{"formula": "La2Ir2Zn", "sg": "Immm", "xc": "BLYP", "remark": "doubtful: it includes the strain energy of another functional's geometry", "formation energy [eV per atom]": -0.8}
{"formula": "Pd2NiSn4", "sg": "R-3m", "xc": "PBEsol", "density of states within about 0.2 eV of the Fermi energy [states/eV per atom]": 0.373, "VRH shear modulus G [GPa]": 37.37, "polycrystalline Young's modulus (Hill) [GPa]": 100.6, "single-crystal elastic constant C11 [GPa]": 146.9, "single-crystal elastic constant C12 [GPa]": 97.18, "single-crystal elastic constant C13 [GPa]": 77.55}